{"compound": "tetragonal rutile SnO2", "system": "Ca substituting for Sn, charge +1, spin 3/2, about Cs symmetry, nucleus: Sn with 6 O at 2.00 to 2.11 Å, 2.09 Å from the atom with the most spin", "method": "DFT-HSE06", "remark": "the ground state is unsure; the isotropic part lacks core polarization", "¹¹⁹Sn isotropic hyperfine parameter [MHz]": 113, "axial component b of the tin-119 hyperfine tensor (A∥ = A_iso + 2b) [MHz]": -0.49}